When initially adsorbate-free Si(111)-(2×2) with adatoms and rest atoms, bearing 5.9 adsorbed HCl per nm² (surface area of 1.53 nm² per cell) is calculated with r²SCAN+rVV10 (remark: a rebuilt layer, which a real surface needn't reach; from a provisional projection), the ⟨ICOHP⟩ of intact Si–Si back bonds, before modification, surface Si sites taking up 1 added H is -5.18 eV and the final-state average ICOHP of the unbroken back bonds to Si of surface Si atoms having 1 added H neighbors is -5.57 eV.